Calculated properties

Compound & System & Theory & Remark & Result \\
\hline
gaseous NiCpF & name: (cyclopentadienyl)fluoronickel & CCSD(T)//ωB97X-D3(BJ) & not checked against measurements & VIE 8.99 eV; IP_ad 8.71 eV; vertical electron affinity EA_v 1.11 eV; EA_ad 1.22 eV; anion vertical electron detachment energy (VEDE) 1.98 eV \\
gaseous Ge(OH)(Me-amd) & name: (N,N'-dimethylacetamidinato)(hydroxo)germanium & CCSD(T)//ωB97X-D3(BJ) & not checked against measurements & VIE 8.18 eV; IP_ad 7.57 eV; adiabatic electron affinity (AEA) for forming the rearranged anion 0.05 eV; vertical detachment energy of the isomerized anion 1.00 eV \\
gaseous YCp2Br & name: bromobis(cyclopentadienyl)yttrium & ωB97M-V//ωB97X-D3(BJ) & not checked against measurements & VIE 8.50 eV; IP_ad 8.18 eV; vertical electron affinity EA_v 0.32 eV; EA_ad 0.49 eV; anion vertical electron detachment energy (VEDE) 0.50 eV \\
gaseous Ti(tBu)(OMe)3 & name: (tert-butyl)trimethoxotitanium & B2GP-PLYP-D3(BJ)//ωB97X-D3(BJ) & not checked against measurements & VIE 7.75 eV; IP_ad 6.95 eV; EA_ad 0.09 eV; anion vertical electron detachment energy (VEDE) 0.87 eV \\
gaseous Hf(NMe2)3(O2CH) & name: tris(dimethylamido)(formato)hafnium & B2GP-PLYP-D3(BJ)//ωB97X-D3(BJ) & not checked against measurements & VIE 7.73 eV; IP_ad 6.93 eV \\
gaseous NbCl5(OMe2) & name: pentachloro(dimethyl ether)niobium & ωB97M-V//ωB97X-D3(BJ) & not checked against measurements & VIE 10.57 eV; IP_ad 9.55 eV; vertical electron affinity EA_v 2.73 eV; EA_ad 3.16 eV; anion vertical electron detachment energy (VEDE) 3.40 eV \\
gaseous SbCl2(NiPr2) & name: dichloro(diisopropylamido)antimony & B2GP-PLYP-D3(BJ)//ωB97X-D3(BJ) & not checked against measurements & VIE 8.27 eV; EA_ad 1.33 eV; anion vertical electron detachment energy (VEDE) 3.02 eV \\
gaseous Cr(CO)4(NMe3) & name: tetracarbonyl(trimethylamine)chromium & B2GP-PLYP-D3(BJ)//ωB97X-D3(BJ) & not checked against measurements; the double hybrid and the other functionals disagree; this method's vertical and adiabatic electronic energies are in an impossible order, so at least one is poor & VIE 8.20 eV \\
gaseous MnCp(CO)(NH3) & name: ammine(carbonyl)(cyclopentadienyl)manganese & r²SCAN-D4//ωB97X-D3(BJ) & not checked against measurements; a ground state's spin is unsure; an electronic state is unsure & VIE 6.04 eV \\
gaseous C6F6 & name: hexafluorobenzene & CCSD(T)//ωB97X-D3(BJ) & - & VIE 10.26 eV; IP_ad 9.87 eV; EA_ad 0.46 eV \\
gaseous GeMe3(NSi2H6) & name: (disilylamino)trimethylgermane & CCSD(T)//ωB97X-D3(BJ) & not checked against measurements & VIE 9.07 eV; IP_ad 8.55 eV \\